DFT results

According to r2SCAN meta-GGA, Nb2CuZn2Al in #63 has a magnetic moment per atom of 0.0 Bohr magnetons per atom.

At the r2SCAN meta-GGA level, Ni11Ge3Si3 in #31 shows a magnetic moment per atom of 0.0 Bohr magnetons per atom.

According to r2SCAN meta-GGA, LaRuPtSi2 in #129 has a magnetic moment per atom of 0.0 Bohr magnetons per atom.

At the r2SCAN meta-GGA level, Pd4ZnIn3 in P4/mmm shows a magnetic moment per atom of 0.0 Bohr magnetons per atom.

At the r2SCAN+U level, FeSiO3 in #15 shows a magnetic moment per atom of 0.0 Bohr magnetons per atom.

According to r2SCAN meta-GGA, Rb3IrO5 in Cmcm has a magnetic moment per atom of 0.0 Bohr magnetons per atom.

At the r2SCAN+rVV10 level, ScAl3N4 in Cm shows a magnetic moment per atom of 0.0 Bohr magnetons per atom.

According to HSE06 hybrid DFT, ZnSn2O5 in #63 has a magnetic moment per atom of 0.0 Bohr magnetons per atom.

At the r2SCAN meta-GGA level, MgRhSn2 in #62 shows a magnetic moment per atom of 0.0 Bohr magnetons per atom.

At the HSE06 hybrid DFT level, Sr2TiVO6 in I4/mmm shows a magnetic moment per atom of 0.0 Bohr magnetons per atom.

According to r2SCAN meta-GGA, Ca2GeO4 in Fd-3m has a magnetic moment per atom of 0.0 Bohr magnetons per atom.

According to r2SCAN+rVV10, Li3RuIr6 in P-6m2 has a magnetic moment per atom of 0.0 Bohr magnetons per atom.

At the r2SCAN+rVV10 level, CsNb16Si4Te8Se8 in #83 shows a magnetic moment per atom of 0.0 Bohr magnetons per atom.

According to r2SCAN meta-GGA, Ag2CuGaS4 in #121 has a magnetic moment per atom of 0.0 Bohr magnetons per atom.

According to r2SCAN+rVV10, IrN2 in P21/c has a magnetic moment per atom of 0.0 Bohr magnetons per atom.

According to r2SCAN meta-GGA, Na2CaCl4 in #55 has a magnetic moment per atom of 0.0 Bohr magnetons per atom.

At the r2SCAN meta-GGA level, TaWFeCoGeSi in #25 shows a magnetic moment per atom of 0.0 Bohr magnetons per atom.

At the r2SCAN+rVV10 level, PbZn(BO3)2 in #13 shows a magnetic moment per atom of 0.0 Bohr magnetons per atom.

According to r2SCAN meta-GGA, KYZrO4 in #26 has a magnetic moment per atom of 0.0 Bohr magnetons per atom.

At the r2SCAN+rVV10 level, Ba2HgTe2 in #129 shows a magnetic moment per atom of 0.0 Bohr magnetons per atom.

At the r2SCAN+rVV10 level, SrSn2N2 in #166 shows a magnetic moment per atom of 0.0 Bohr magnetons per atom.

According to r2SCAN+rVV10, KScSnS3 in #11 has a magnetic moment per atom of 0.0 Bohr magnetons per atom.

According to r2SCAN meta-GGA, Ni3RhPt2 in P4/mmm has a magnetic moment per atom of 0.7 Bohr magnetons per atom.

At the r2SCAN meta-GGA level, Zr5In4 in #139 shows a magnetic moment per atom of 0.0 Bohr magnetons per atom.